Calculated properties

We ran GGA-PBEsol on a neutral Pb vacancy in PbAlS2F (P4/mmm) (30-atom cell) and found that its average outward breathing displacement of the defect's nearest neighbours is -0.005 angstrom and its largest displacement magnitude among host-lattice atoms is 0.317 angstrom.
We ran GGA-PBE on Va_As⁰ (site 4 of 4) in AlAs₆Ga₅ (No. 146) (cell size N_atoms = 48) and found that its average outward breathing displacement of the defect's nearest neighbours is -0.187 angstrom and its largest displacement magnitude among host-lattice atoms is 0.442 angstrom.
When Va_Zn⁰ in SeZn (No. 119) (-1% biaxial strain in the (001) plane, 32-atom supercell) is calculated with GGA-PBE, the average outward breathing displacement of the defect's nearest neighbours is -0.126 angstrom and the largest displacement magnitude among host-lattice atoms is 0.128 angstrom.
When Te_In⁰ in GaIn₂Te₃ (No. 164) (cell size N_atoms = 24) is calculated with r²SCAN, the average outward breathing displacement of the defect's nearest neighbours is 0.086 angstrom and the largest displacement magnitude among host-lattice atoms is 0.100 angstrom.
When Va_Sc⁰ in BiO₂SSc (No. 187) (cell size N_atoms = 30) is calculated with r²SCAN, the average outward breathing displacement of the defect's nearest neighbours is 0.378 angstrom and the largest displacement magnitude among host-lattice atoms is 0.500 angstrom.
We ran GGA-PBE on a neutral Mo-on-W antisite in WMoCuAl5 (Cmmm) (under +1.5% of biaxial strain in the (110) plane (on the ordered crystal's own axes), 32-atom cell) and found that its average outward breathing displacement of the defect's nearest neighbours is 0.002 angstrom and its largest displacement magnitude among host-lattice atoms is 0.011 angstrom.
We ran GGA-PBE on Mg_Zn⁰ (site 2 of 2) in MgO₆Zn₅ (No. 157) (cell size N_atoms = 36) and found that its average outward breathing displacement of the defect's nearest neighbours is -0.020 angstrom and its largest displacement magnitude among host-lattice atoms is 0.033 angstrom.
We ran PBE+D3(BJ) on a neutral S-on-Sn antisite in 2H-SnS2 (P-3m1) (under +1% of biaxial strain in the (0001) plane, 27-atom cell) and found that its average outward breathing displacement of the defect's nearest neighbours is -0.104 angstrom and its largest displacement magnitude among host-lattice atoms is 0.121 angstrom.
We ran r²SCAN on Va_P⁰ (site 1 of 2) in AsGa₂P (No. 8) (cell size N_atoms = 32) and found that its average outward breathing displacement of the defect's nearest neighbours is -0.164 angstrom and its largest displacement magnitude among host-lattice atoms is 0.732 angstrom.
We ran GGA-PBEsol on Va_Hf⁰ (10-fold site) in AuCoHf₂Sn₂ (No. 160) (cell size N_atoms = 24) and found that its average outward breathing displacement of the defect's nearest neighbours is -0.036 angstrom and its largest displacement magnitude among host-lattice atoms is 0.114 angstrom.
When a neutral Cl vacancy in PbHCl (P63/mmc) (24-atom cell) is calculated with GGA-PBEsol, the average outward breathing displacement of the defect's nearest neighbours is -0.081 angstrom and the largest displacement magnitude among host-lattice atoms is 0.231 angstrom.
We ran PBE+D3(BJ) on S_Mo⁰ in molybdenite (MoS₂) (No. 194) (+1% biaxial strain in the (0001) plane, 24-atom supercell) and found that its average outward breathing displacement of the defect's nearest neighbours is 0.026 angstrom and its largest displacement magnitude among host-lattice atoms is 0.053 angstrom.
When Va_Ge⁰ in GeSiTi₂ (No. 12) (biaxially strained by +2.4% in the (001) plane (ordered-cell indices), supercell of 36 atoms) is calculated with GGA-PBE, the average outward breathing displacement of the defect's nearest neighbours is -0.079 angstrom and the largest displacement magnitude among host-lattice atoms is 0.466 angstrom.
We ran GGA-PBEsol on Va_Al⁰ (site 3 of 3) in Al₃O₆Sc (No. 146) (cell size N_atoms = 40) and found that its average outward breathing displacement of the defect's nearest neighbours is 0.183 angstrom and its largest displacement magnitude among host-lattice atoms is 0.374 angstrom.
We ran GGA-PBE on a neutral Sn vacancy in rutile SnO2 (P42/mnm) (24-atom cell) and found that its average outward breathing displacement of the defect's nearest neighbours is 0.096 angstrom and its largest displacement magnitude among host-lattice atoms is 0.108 angstrom.
When a neutral O vacancy in MgO (P42/mnm) (32-atom cell) is calculated with GGA-PBEsol, the average outward breathing displacement of the defect's nearest neighbours is 0.010 angstrom and the largest displacement magnitude among host-lattice atoms is 0.049 angstrom.
When Va_Sb⁰ (site 4 of 4) in Al₃AsSb₂ (No. 156) (cell size N_atoms = 36) is calculated with GGA-PBEsol, the average outward breathing displacement of the defect's nearest neighbours is -0.542 angstrom and the largest displacement magnitude among host-lattice atoms is 0.946 angstrom.
We ran GGA-PBEsol on Va_O⁰ (3-fold site) in Ba₂H₃NO₆ (No. 189) (cell size N_atoms = 24) and found that its average outward breathing displacement of the defect's nearest neighbours is -0.068 angstrom and its largest displacement magnitude among host-lattice atoms is 0.191 angstrom.
We ran GGA-PBE on Ga_P⁰ in Ga₄N₃P (No. 156) (cell size N_atoms = 32) and found that its average outward breathing displacement of the defect's nearest neighbours is 0.057 angstrom and its largest displacement magnitude among host-lattice atoms is 0.133 angstrom.
When Va_Sb⁰ (8-fold site) in AgSb₃Ta₂ (No. 115) (cell size N_atoms = 24) is calculated with GGA-PBEsol, the average outward breathing displacement of the defect's nearest neighbours is -0.145 angstrom and the largest displacement magnitude among host-lattice atoms is 0.358 angstrom.
We ran GGA-PBEsol on Cu_Sc⁰ in Cu₂GaO₄Sc (No. 164) (cell size N_atoms = 32) and found that its average outward breathing displacement of the defect's nearest neighbours is -0.020 angstrom and its largest displacement magnitude among host-lattice atoms is 0.049 angstrom.
We ran GGA-PBEsol on Va_Ge⁰ in CoGeMgO₄ (No. 74) (cell size N_atoms = 28) and found that its average outward breathing displacement of the defect's nearest neighbours is 0.277 angstrom and its largest displacement magnitude among host-lattice atoms is 0.450 angstrom.
We ran GGA-PBEsol on Va_Nb⁰ in C₂NbTi (No. 123) (cell size N_atoms = 32) and found that its average outward breathing displacement of the defect's nearest neighbours is 0.033 angstrom and its largest displacement magnitude among host-lattice atoms is 0.051 angstrom.
When Va_Cl⁰ in ClFPb (No. 59) (-2% biaxial strain in the (100) plane, 24-atom supercell) is calculated with GGA-PBEsol, the average outward breathing displacement of the defect's nearest neighbours is -0.013 angstrom and the largest displacement magnitude among host-lattice atoms is 0.046 angstrom.